[DFT (r2SCAN)] tetragonal MnCo5Ga4 [P4/mmm, tetragonal]: mean net atomic charge of Mn from Bader analysis = 0.52 e, mean net atomic charge of Co from Bader analysis = -0.34 e, mean net atomic charge of Ga from Bader analysis = 0.29 e
[DFT (r2SCAN)] monoclinic ZrTi2NiPd3As4 [Pm, monoclinic]: mean net atomic charge of Zr from Bader analysis = 1.73 e, mean net atomic charge of Ti from Bader analysis = 1.45 e, mean net atomic charge of Ni from Bader analysis = -0.13 e, mean net atomic charge of Pd from Bader analysis = -0.46 e, mean net atomic charge of As from Bader analysis = -0.78 e
[DFT (r2SCAN)] rhombohedral Pd3AuSn6 [R-3m, rhombohedral]: mean net atomic charge of Pd from Bader analysis = -0.75 e, mean net atomic charge of Au from Bader analysis = -0.71 e, mean net atomic charge of Sn from Bader analysis = 0.49 e
[DFT (r2SCAN)] tetragonal Pt5Ag2Zn [I4/mmm, tetragonal]: mean net atomic charge of Pt from Bader analysis = -0.25 e, mean net atomic charge of Ag from Bader analysis = 0.23 e, mean net atomic charge of Zn from Bader analysis = 0.81 e
[r2SCAN+rVV10] C3H8N10O4 [P-1]: mean net atomic charge of C from Bader analysis = 1.21 e, mean net atomic charge of H from Bader analysis = 0.46 e, mean net atomic charge of O from Bader analysis = -0.48 e, mean net atomic charge of N from Bader analysis = -0.53 e
[DFT (r2SCAN)] orthorhombic Mg6Pb2Ge [Immm, orthorhombic]: mean net atomic charge of Mg from Bader analysis = 1.52 e, mean net atomic charge of Pb from Bader analysis = -2.99 e, mean net atomic charge of Ge from Bader analysis = -3.11 e
[DFT (r2SCAN)] V6IrGa [Amm2]: mean net atomic charge of V from Bader analysis = 0.50 e, mean net atomic charge of Ir from Bader analysis = -2.20 e, mean net atomic charge of Ga from Bader analysis = -0.80 e
[DFT (r2SCAN)] AcCoGeH [P4/nmm]: mean net atomic charge of Ac from Bader analysis = 1.79 e, mean net atomic charge of Co from Bader analysis = -0.25 e, mean net atomic charge of Ge from Bader analysis = -0.80 e, mean net atomic charge of H from Bader analysis = -0.74 e
[DFT (r2SCAN)] ScGa5 [Cmmm]: mean net atomic charge of Sc from Bader analysis = 1.41 e, mean net atomic charge of Ga from Bader analysis = -0.28 e
[DFT (r2SCAN)] half-Heusler HfCoSb [F-43m]: mean net atomic charge of Hf from Bader analysis = 1.56 e, mean net atomic charge of Co from Bader analysis = -0.99 e, mean net atomic charge of Sb from Bader analysis = -0.57 e
[r2SCAN+U] monoclinic NaUI4Cl2 [C2, monoclinic]: mean net atomic charge of Na from Bader analysis = 0.89 e, mean net atomic charge of U from Bader analysis = 2.20 e, mean net atomic charge of I from Bader analysis = -0.46 e, mean net atomic charge of Cl from Bader analysis = -0.62 e
[r2SCAN+rVV10] trigonal RbSrInBr6 [P-31c, trigonal]: mean net atomic charge of Rb from Bader analysis = 0.86 e, mean net atomic charge of Sr from Bader analysis = 1.60 e, mean net atomic charge of In from Bader analysis = 1.55 e, mean net atomic charge of Br from Bader analysis = -0.67 e
[DFT (r2SCAN)] La2PtAu3 [Pmm2]: mean net atomic charge of La from Bader analysis = 1.69 e, mean net atomic charge of Pt from Bader analysis = -1.03 e, mean net atomic charge of Au from Bader analysis = -0.78 e
[r2SCAN+rVV10] monoclinic MgZr4Te8 [C2/m, monoclinic]: mean net atomic charge of Mg from Bader analysis = 1.64 e, mean net atomic charge of Zr from Bader analysis = 1.70 e, mean net atomic charge of Te from Bader analysis = -1.05 e
[DFT (r2SCAN)] hexagonal La3IrPt2Ga3 [P-62m, hexagonal]: mean net atomic charge of La from Bader analysis = 1.49 e, mean net atomic charge of Ir from Bader analysis = -1.57 e, mean net atomic charge of Pt from Bader analysis = -1.53 e, mean net atomic charge of Ga from Bader analysis = 0.05 e
[DFT (r2SCAN)] orthorhombic Sr2NiZn3 [Pmm2, orthorhombic]: mean net atomic charge of Sr from Bader analysis = 1.33 e, mean net atomic charge of Ni from Bader analysis = -0.88 e, mean net atomic charge of Zn from Bader analysis = -0.60 e